Calculated properties

LAK on r²SCAN+rVV10 geometries run on 2H-stacked MoS₂ (P63/mmc) in which phosphorus substitutes for 1.56% of the sulfur atoms (impurity density 5.8×10²⁰ cm⁻³), bulk layered crystal, periodic array of neutral dopants, at the undoped r2SCAN+rVV10 lattice, no spin-orbit coupling (remark: not checked against measurements) finished: energy of the conduction valley at K relative to the band edge in the undoped host = 0.038 eV, doping-induced change in the energy of the K electron valley above the conduction band edge = 0.002 eV
TASK on r²SCAN+rVV10 geometries run on 2H-MoTe2 (P63/mmc) with V on 12.5% of the Mo sites (1.6×10²¹ cm⁻³), bulk layered crystal, periodic array of neutral dopants, at the undoped r2SCAN+rVV10 lattice, no spin-orbit coupling (remark: not checked against measurements; its carriers are neither clearly free nor bound) finished: energy of the conduction valley at K relative to the band edge in the undoped host = 0.027 eV, doping-induced change in the energy of the K electron valley above the conduction band edge = -0.003 eV, depth of the valence valley at K below the valence band edge in the undoped host = 0.038 eV
HSE06 on r²SCAN+rVV10 geometries run on 2H-stacked MoS₂ (P63/mmc) in which tin substitutes for 4.17% of the molybdenum atoms (impurity density 7.7×10²⁰ cm⁻³), bulk layered crystal, periodic array of neutral dopants, at the undoped r2SCAN+rVV10 lattice, site symmetry mm2, no spin-orbit coupling (remark: not checked against measurements; another form is close in energy, and other methods may prefer it) finished: energy of the conduction valley at K relative to the band edge in the undoped host = 0.001 eV